DD-PBE0 on HSE06 geometries gives N_i–N_i in wurtzite aluminium nitride [P63mc, hexagonal] (charge -1, spin 1/2, about C1 symmetry, nucleus: N with 2 N at 1.33 to 1.43 Å and 2 Al at 1.80 to 2.04 Å, part of the defect, 1.33 Å from the atom with the most spin) an a_iso(¹⁴N) of 5.68 MHz, a nitrogen-14 anisotropic hyperfine parameter (A∥ − a)/2 of 12.5 MHz, an e²Qq/h (¹⁴N) of 4.16 MHz and a Voronoi spin population of the atom of 0.211 electrons.
DD-PBE0 on HSE06 geometries predicts that Mg_Si–Si_N in β-trisilicon tetranitride (charge -2, spin 1/2, on the N site with 3 Si at a mean 1.74 Å, about Cs symmetry, nucleus: N with 2 Si at 1.65 to 1.66 Å and 1 Mg at 1.95 Å, 2.8 Å from the atom with the most spin, mean of 2 alike) has an a_iso(¹⁴N) of 13.8 MHz, a nitrogen-14 anisotropic hyperfine parameter (A∥ − a)/2 of 2.63 MHz, an e²Qq/h (¹⁴N) of 1.49 MHz and a Voronoi spin population of the atom of 0.052 electrons.
r²SCAN on HSE06 geometries gives Ta_Hf–N_i in monoclinic hafnium(IV) oxide [P21/c, monoclinic] (charge -3, spin 1/2, about C1 symmetry, nucleus: N with 1 Ta at 2.10 Å, 3 Hf at 2.12 to 2.23 Å and 1 O at 2.38 Å, part of the defect, 2.1 Å from the atom with the most spin) (remark: in a test radical the isotropic part was over 25% off the all-electron value) an a_iso(¹⁴N) of -0.91 MHz and a nitrogen-14 anisotropic hyperfine parameter (A∥ − a)/2 of 1.45 MHz.
r²SCAN on HSE06 geometries predicts that Sc_Ga–Va_N in wurtzite gallium mononitride [P63mc, hexagonal] (charge +2, spin 1/2, about Cs symmetry, nucleus: N with 4 Ga at 1.90 to 1.98 Å, 3.73 Å from the atom with the most spin, mean of 4 alike) (remark: in a test radical the isotropic part was over 25% off the all-electron value) has an a_iso(¹⁴N) of 7.02 MHz and a nitrogen-14 anisotropic hyperfine parameter (A∥ − a)/2 of 1.91 MHz.
PBEsol on HSE06 geometries gives Al_B–Be_B in h-boron nitride (at the measured lattice, charge 0, spin 1/2, about C1 symmetry, nucleus: N with 3 B at 1.43 to 1.47 Å, 2.46 Å from the atom with the most spin) an a_iso(¹⁴N) of 1.83 MHz, a nitrogen-14 anisotropic hyperfine parameter (A∥ − a)/2 of 1.41 MHz, an e²Qq/h (¹⁴N) of 0.46 MHz and a Voronoi spin population of the atom of 0.023 electrons.
DD-PBE0 on HSE06 geometries predicts that S_Si–N_i in c-elemental silicon (charge 0, spin 1/2, about Cs symmetry, nucleus: N with 3 Si at 1.71 to 1.77 Å, part of the defect, 5.34 Å from the atom with the most spin) (remark: the cell is far too small for this state) has an a_iso(¹⁴N) of 0.86 MHz, a nitrogen-14 anisotropic hyperfine parameter (A∥ − a)/2 of 0.19 MHz, an e²Qq/h (¹⁴N) of -1.67 MHz and a Voronoi spin population of the atom of 0.004 electrons.
r²SCAN on HSE06 geometries gives B on Si's site next to N on O's site in Si2N2O [Cmc21] (charge +1, spin 1/2, about C1 symmetry, nucleus: N with 1 N at 1.53 Å and 1 Si at 1.75 Å, part of the defect and with the most spin) (remark: in a test radical the isotropic part was over 25% off the all-electron value) an a_iso(¹⁴N) of 47.3 MHz and a nitrogen-14 anisotropic hyperfine parameter (A∥ − a)/2 of 42.6 MHz.
DD-PBE0 on HSE06 geometries gives N_P–S_P in zinc-blende gallium monophosphide (charge 0, spin 1/2, about Cs symmetry, nucleus: N with 4 Ga at 2.03 to 2.05 Å, part of the defect, 2.05 Å from the atom with the most spin) (remark: this charge is never the stable one) an a_iso(¹⁴N) of 146 MHz, a nitrogen-14 anisotropic hyperfine parameter (A∥ − a)/2 of 1.37 MHz, an e²Qq/h (¹⁴N) of -0.20 MHz and a Voronoi spin population of the atom of 0.091 electrons.
DD-PBE0 on HSE06 geometries predicts that F_O–N_O in A-type lanthanum sesquioxide (charge -1, spin 1/2, on the O site with 6 La at a mean 2.73 Å and the O site with 4 La at a mean 2.39 Å, about Cs symmetry, nucleus: N with 4 La at 2.30 to 2.40 Å, part of the defect, 4.63 Å from the atom with the most spin) (remark: this charge is never the stable one; the defect's images may have set the spin's place) has an a_iso(¹⁴N) of 0.62 MHz, a nitrogen-14 anisotropic hyperfine parameter (A∥ − a)/2 of 1.74 MHz, an e²Qq/h (¹⁴N) of 0.93 MHz and a Voronoi spin population of the atom of 0.060 electrons.
HSE06 hybrid DFT predicts that N_C–S_C in cubic carbon [Fd-3m, cubic] (charge 0, spin 1/2, about Cs symmetry, nucleus: N with 3 C at 1.44 to 1.45 Å, part of the defect, 2.13 Å from the atom with the most spin) (remark: this charge is never the stable one) has an a_iso(¹⁴N) of 0.44 MHz, a nitrogen-14 anisotropic hyperfine parameter (A∥ − a)/2 of 0.61 MHz, an e²Qq/h (¹⁴N) of -8.56 MHz, a η_Q of 0.02, a Voronoi spin population of the atom of 0.017 electrons and an integrated p spin density inside the atomic PAW sphere of 0.007 electrons.
HSE06 hybrid DFT predicts that N on O's site next to N on O's site in HfZrO4 [Pc] (polar orthorhombic phase, Hf and Zr in alternate (001) planes, charge +3, spin 1/2, on the O site with 2 Hf and 1 Zr at a mean 2.11 Å and the O site with 2 Hf and 2 Zr at a mean 2.19 Å, about C1 symmetry, nucleus: N with 1 N at 1.17 Å, 1 Hf at 2.21 Å and 1 Zr at 2.26 Å, part of the defect, 1.17 Å from the atom with the most spin) has an a_iso(¹⁴N) of -0.26 MHz, a nitrogen-14 anisotropic hyperfine parameter (A∥ − a)/2 of 18.7 MHz, an e²Qq/h (¹⁴N) of 4.66 MHz, a η_Q of 0.01, a Voronoi spin population of the atom of 0.312 electrons and a site-projected net spin of s character (PAW sphere) of 0.003 electrons.
PBEsol on HSE06 geometries predicts that N_O–N_O in baddeleyite (zirconium(IV) oxide) (charge -1, spin 1/2, on the O site with 4 Zr at a mean 2.21 Å and the O site with 4 Zr at a mean 2.21 Å, about Ci symmetry, nucleus: N with 4 Zr at 2.12 to 2.27 Å, part of the defect and with the most spin, mean of 2 alike) (remark: this charge is never the stable one) has an a_iso(¹⁴N) of 12.0 MHz, a nitrogen-14 anisotropic hyperfine parameter (A∥ − a)/2 of 17.7 MHz, an e²Qq/h (¹⁴N) of 3.28 MHz and a Voronoi spin population of the atom of 0.386 electrons.